Calculated properties

Calculations on palladium migration via Si³⁺–Si³⁺–O in Si(001)/SiO₂ interface model B (entry 1, d(Si–Si) = 2.26 Å, ∠Si–O–Si = 123°) at strain ε = +1.4% with r2SCAN (VASP, on a learned potential's structure, mesh: 2, spin orbit: False) yield a reaction energy of the hop of 1.78 eV and a migration energy of 1.78 eV.